## Fe3Ga3HfRh3Ti2 [No. 44], on the lattice of HfTi2Fe3Co3Ga3
BEEF-vdW results
DOS near E_F (about ±0.4 eV): 0.231 states/eV per atom

## Ag5AsSc [No. 123]
HSE06 results
compression modulus: 78 GPa

## As4Ga2In3P [No. 8]
SCAN+rVV10 results
heat of formation: -0.3 eV/atom

## CSiTi3 [No. 63]
r2SCAN+SOC results
DOS near E_F (about ±0.2 eV): 0.586 states/eV per atom

## Ni4Sc3Zn2 [No. 12]
LDA results
DOS near E_F (about ±0.2 eV): 0.577 states/eV per atom

## Pt2PuSi2 [No. 129]
PBEsol+SOC results
remark: not the ground state
magnetization M: 0.9 μ_B/atom

## InScSe4Tl2 [No. 10]
r2SCAN results
V/N: 27 Å^3/atom

## HgIInTe [No. 156], -1.6% biaxial strain in the (0001) plane
rVV10 results
orientationally averaged effective hole mass (harmonic average): 0.288 m0
E(ε) − E(0): 2.277 meV atom⁻¹
mean in-plane stress (negative in compression): -0.634 GPa